## InAsS3 [Pnma], (0 0 1)-oriented surface, top layer S, then As, from the bulk band edges
HSE06 results
EA: 4.94 eV

## MgCl2·H2O [Pnma], (1 0 2)-oriented surface, top layer half a layer of Cl, then Cl, from the bulk band edges
r2SCAN+rVV10 results
EA: 2.03 eV

## GdMoO4Cl [C2/m], (100) surface, ending in O over Cl and Mo, from the bulk band edges
HSE06 results
EA: 5.73 eV

## Na2CaP2O7 [P-1], (0 0 1)-oriented surface, top layer NaO, then O, from the bulk band edges
HSE06 results
EA: 0.78 eV

## AgVP2Se6 [P1], (0 0 1)-oriented surface, top layer 3 Se, then P, from the bulk band edges
r2SCAN+rVV10 results
EA: 4.97 eV

## ordered Cd0.5Zn0.5Se [P3m1], (11-20)-oriented surface, top layer CdZnSe2, then CdZnSe2, from the bulk band edges
r2SCAN+rVV10 results
EA: 4.57 eV

## WSiO5 [C2/c], (0 0 1)-oriented surface, top layer half a layer of SiO, then O, from the bulk band edges
HSE06 results
EA: 5.98 eV

## K2NaCo(CN)6 [P21/c], (0 0 1)-oriented surface, top layer N, then K and C, from the bulk band edges
r²SCAN results
EA: 2.28 eV

## Bi2O2(SO4) [C2/c], (0 0 1)-oriented surface, top layer Bi, then O, from the bulk band edges
r²SCAN results
EA: 2.60 eV

## ruarsite (RuAsS) [P21/c], (100) surface, ending in S over Ru, from the bulk band edges
HSE06 results
EA: 5.05 eV

## Mg2(BO3)F [Pnma], (2 1 0)-oriented surface, top layer O2F, then O, from the bulk band edges
r²SCAN results
EA: 1.05 eV

## WZ InP, (10-10)-oriented surface, top layer InP, then InP, from the bulk band edges
r2SCAN+rVV10 results
EA: 4.22 eV
lab value: InP (F-43m): electron affinity = 4.38 eV (p-type)

## ordered GeTe0.2Se0.8 [C2/m], (1 0 1)-oriented surface, top layer Ge5TeSe4, then Ge5TeSe4, from the bulk band edges
HSE06 results
EA: 3.68 eV

## Na2Mg2FeH8 [Pbam], (0 1 0)-oriented surface, top layer H, then NaH, from the bulk band edges
r²SCAN results
EA: 1.66 eV

## Ba2DyNbO6 [Fm-3m], (1 0 0)-oriented surface, top layer DyNbO4, then O, from the bulk band edges
r²SCAN results
remark: 4f levels left out
EA: 2.02 eV

## Aurivillius-phase SrBi2Ta2O9 [Cmc21], (1 0 0)-oriented surface, top layer half a layer of O, then Bi, from the bulk band edges
HSE06 results
EA: 4.80 eV
lab value: SrBi2Ta2O9 (Cmc21): electron affinity = 3.4 eV (film, XPS)

## Gd6MoO12 [R-3], (0001)-oriented surface, top layer 3 O, then 3 O and 3 Gd, from the bulk band edges
r²SCAN results
EA: 3.55 eV

## Ca4Bi6O13 [Amm2], (1 2 0)-oriented surface, top layer 3 O, then Ca, from the bulk band edges
HSE06 results
EA: 3.05 eV

## CaAl6(SO4)4(OH)12 [R-3m], (0001)-oriented surface, top layer O (out of 4 O), then S, 3 O (out of 4 O) and 3 H, from the bulk band edges
r2SCAN+rVV10 results
EA: 2.51 eV

## AgAuS4 [P2/c], (1 0 2)-oriented surface, top layer 2 S, then AgAu, from the bulk band edges
HSE06 results
EA: 5.05 eV

## V4SiSe4S4 [F-43m], (1 0 0)-oriented surface, top layer 2 Se, then 2 S, from the bulk band edges
HSE06 results
EA: 4.50 eV

## AgPtTeO6 [C2/c], (0 0 1)-oriented surface, top layer Ag, then 3 O, from the bulk band edges
HSE06 results
EA: 4.88 eV

## Sr6Bi2PN [P21/c], (1 0 -1)-oriented surface, top layer Sr, then Sr and Sr, from the bulk band edges
HSE06 results
EA: 1.35 eV

## CaZn7O8 [P3m1], (11-20)-oriented surface, top layer CaZn3O4, then O, from the bulk band edges
HSE06 results
EA: 3.09 eV

## Eu2PdH4 [Pnma], (0 1 0)-oriented surface, top layer H, then Eu2PdH2, from the bulk band edges
r²SCAN results
EA: 2.23 eV

## ZnCoPdO4 [Imma], (1 0 1)-oriented surface, top layer Co, then Zn, from the bulk band edges
HSE06 results
EA: 2.00 eV

## ordered Cd0.125Zn0.875Se [F-43m], (1 1 0)-oriented surface, top layer CdZn3Se4, then Se, from the bulk band edges
HSE06 results
EA: 4.02 eV

## SrFe3O(PO4)3 [P21/m], (0 0 1)-oriented surface, top layer O, then O and P, from the bulk band edges
HSE06 results
EA: 5.38 eV

## Cd3O2S [Cc], (1 0 1)-oriented surface, top layer Cd, then CdO2S, from the bulk band edges
r²SCAN results
EA: 5.65 eV

## Sb2Se3 [C2/m], (1 0 0)-oriented surface, top layer Se, then Sb, from the bulk band edges
r2SCAN+rVV10 results
EA: 4.57 eV
lab value: Sb2Se3 (Pnma): electron affinity = 4.15 eV

## Ga2SnO4 [Ama2], (010) surface, ending in half a plane of O over Sn, from the bulk band edges
HSE06 results
EA: 3.39 eV

## Ga7Te10 [R32], (01-12)-oriented surface, top layer 2 Te, then 2 Ga, from the bulk band edges
r2SCAN+rVV10 results
EA: 4.14 eV